Computed values

compound; symmetry; system; theory; remark; result
KInBiH; P3m1; -; LDA; -; min. optical phonon freq. at Γ (imag. as negative) 94.66 cm-1
Ba2PtF6; I4/mmm; -; MACE-MPA-0 (machine-learned potential); -; min. optical phonon freq. at Γ (imag. as negative) -36.95 cm-1
SrCa2Cu9; R-3m; -; MACE-MPA-0 (machine-learned potential); -; min. optical phonon freq. at Γ (imag. as negative) 78.49 cm-1
CaTiCl6; R-3m; -; WC; doubtful: it relaxed to a cell whose proportions differ from the given one's by over 8%; min. optical phonon freq. at Γ (imag. as negative) -29.20 cm-1
Fe2CoB2; P4/mbm; -; SevenNet-0 (machine-learned potential); doubtful: it relaxed to a cell whose proportions differ from the given one's by over 8%; min. optical phonon freq. at Γ (imag. as negative) 124.9 cm-1
TiNbSi2As2; P4mm; -; PET-OMAD-S (machine-learned potential); -; min. optical phonon freq. at Γ (imag. as negative) 115.5 cm-1
Tl2PdF3Br; Amm2; -; SevenNet-l3i5 (machine-learned potential); -; min. optical phonon freq. at Γ (imag. as negative) 17.34 cm-1
Sc3Fe2Au; P4/mmm; -; PET-OMat-S (machine-learned potential); -; min. optical phonon freq. at Γ (imag. as negative) 69.54 cm-1
InGaAlSb3; Cm; -1.5% uniaxial strain along [001]; r2SCAN; -; min. optical phonon freq. at Γ (imag. as negative) 50.07 cm-1
Sc2Rh4ZnPb; R-3m; -; PBEsol; -; min. optical phonon freq. at Γ (imag. as negative) 99.15 cm-1
Ba4BiI5; Immm; -; PET-OMAD-S (machine-learned potential); -; min. optical phonon freq. at Γ (imag. as negative) 15.41 cm-1
ULa2O6; P-3m1; -; PBEsol; -; "min. optical phonon freq. at Γ (imag. as negative) 76.82 cm-1; mean electronic dielectric constant ε∞ 6.479; polarization-averaged long-wavelength refractive index 2.546; birefringence n∥ − n⊥ relative to the optic axis -0.324"